DD-PBE0 on HSE06 geometries run on diamond cubic Si [Fd-3m], Ag on Si's site next to interstitial H, charge 0, spin 1, about C3v symmetry, nucleus: H with 1 Si at 1.49 Å and 1 Ag at 1.96 Å, part of the defect, 3.16 Å from the atom with the most spin (remark: not fully relaxed) finished: ¹H isotropic hyperfine coupling constant = -0.10 MHz, electron–nuclear dipolar coupling A_dip of ¹H (A∥ = A_iso + 2A_dip) = 0.60 MHz, atomic spin population (Voronoi partitioning) = 0.038 electrons
DFT-r2SCAN run on Mg at the Σ3(111)[1-10] coherent twin boundary in fcc Al, substituting for Al, 7.24 solute atoms per nm² (remark: the solute's site lies off the boundary plane) finished: shortest Mg-Al contact = 2.82 angstrom, closest Mg-Mg approach = 2.82 angstrom, additional expansion perpendicular to the boundary plane vs. the clean boundary = 0.21 angstrom
harmonic transition-state theory on r2SCAN+rVV10//rev-vdW-DF2 run on reaction Ru(tmm)(CO)* → Ru(CO)* + tmm* on Al/Ru-terminated RuAl(110), tmm: trimethylenemethane (remark: the same calculation in rev-vdW-DF2 missed its lab check on barriers; no saddle, and the path may rise further; the slab's lower magnetic state isn't used) finished: base-10 logarithm of the forward reaction rate constant in s⁻¹ at 200 °C = 4.4, base-10 logarithm of the forward reaction rate constant in s⁻¹ at 300 °C = 5.8, base-10 logarithm of the forward reaction rate constant in s⁻¹ at 400 °C = 6.9, log10 of the backward rate constant in site⁻¹ s⁻¹ at 300 °C and unit coverages = 12.4
DFT-r2SCAN run on amorphous 1:3:6 indium-gallium-zinc oxide, O atom (bonded to 1 In, 1 Ga and 2 Zn; to 1 Ga and 2 Zn without the defect; 3.84 Å from the defect) at an O vacancy (charge +2; the missing O was bonded to 1 Ga and 3 Zn; nearest metals Zn at 1.7 Å, Ga at 2.3 Å, Ga at 2.6 Å, Zn at 2.8 Å and Zn at 2.8 Å) (remark: not checked against measurements; a learned potential made the glass; includes a lasting rearrangement of the glass; without the cell's charged background, about 0.2 eV higher per unit of positive charge; with the core hole its sign may differ) finished: ΔEB(O 1s, initial state) with respect to the pristine-film O average = -0.01 eV, initial-state contribution to the O 1s binding energy shift, referenced to the same atom with no defect present = 0.34 eV
PBEsol on HSE06 geometries run on amorphous InGa3Zn2O8 capped with amorphous HfO2, O vacancy with added N (charge +4; spin moment 1 μB; at the interface; nearest its centre are N at 0.0 Å, O at 1.3 Å and O at 1.4 Å) in a stack (remark: atoms' shifts narrowly missed their lab check; one small model of the interface; includes a wider rearrangement of the stack; atoms move off their sites) finished: change in O 1s binding energy on introducing the defect (initial-state model, single atom, lower in value of 2 kinds of site 2.7 Å from the defect centre) = 0.45 eV, initial-state O 1s core-level shift (CLS) in binding energy due to the defect for a single atom at 2.7 Å from its centre (higher in value of 2 inequivalent sites there) = 0.51 eV, change in Zn 2p binding energy on introducing the defect (initial-state model, single atom, lower in value of 2 kinds of site 2.8 Å from the defect centre) = 0.21 eV, initial-state Zn 2p core-level shift (CLS) in binding energy due to the defect for a single atom at 2.8 Å from its centre (higher in value of 2 inequivalent sites there) = 0.50 eV, initial-state In 3d XPS shift produced by the defect at a single atomic site 2.9 Å from its center = 0.64 eV, change in O 1s binding energy on introducing the defect (initial-state model, single atom, lower in value of 2 kinds of site 3.0 Å from the defect centre) = 0.09 eV
harmonic transition-state theory on optB88-vdW//rev-vdW-DF2 run on Zn(C2H5)2_ads → Zn(C2H5)_ads + C2H5_ads on the Ir(111) slab (areal density of preadsorbed C2H5 = 4.8 nm⁻²), 1.03 nm² cell (remark: the same calculation in rev-vdW-DF2 missed its lab check on clean surfaces' barriers; it may split as it lands; may be too fast, as any rise to the separated fragments isn't counted) finished: base-10 logarithm of the forward reaction rate constant in s⁻¹ at 200 °C = 11.4, base-10 logarithm of the forward reaction rate constant in s⁻¹ at 300 °C = 11.6, base-10 logarithm of the forward reaction rate constant in s⁻¹ at 400 °C = 11.7
LAK on r2SCAN geometries run on amorphous 1:2:1 indium-gallium-zinc oxide, Ga atom (with a share of the trapped electrons; neighbours O at 1.85, 1.95 and 1.95 Å; nearest metal Ga at 2.46 Å; 6.24 Å from the defect) at interstitial H (charge -1; as a hydroxyl; nearest metals In at 2.7 Å, In at 2.9 Å, Ga at 3.1 Å, Ga at 3.2 Å and In at 3.2 Å) (remark: such values missed their lab check; a learned potential made the glass; metals trap two of the electrons, and in HSE06 such forms are almost never as stable as charge +1; includes a lasting rearrangement of the glass) finished: ⁷¹Ga quadrupolar coupling constant C_Q = -26.0 MHz, quadrupole asymmetry parameter η = 0.76
PBEsol ΔSCF on r2SCAN+rVV10 geometries run on hydroxylated α-cristobalite SiO2(101) (single silanols, 4.9 OH/nm²), Sb atom (in C6H18ClSb2Si2; bonded to Cl and Sb, and to O of the surface) of the adsorbed product of the step O-SbCl2* + Sb(SiMe3)3 → O-SbCl(Sb(SiMe3)2)* + SiMe3Cl (earlier: SbCl3 binds at O-H and loses Cl as HCl), coverage 0.61 per nm² (remark: its lab check passed, but had no case like this; its calibration, in a metal, may not carry over; the product may have lower forms; less sure, as electrons probably drifted into a level that the hole pulls down) finished: EB(Sb 3d5/2) (adsorbate-free surface E_vac = 0, calibrated to one experimental line) = 535.43 eV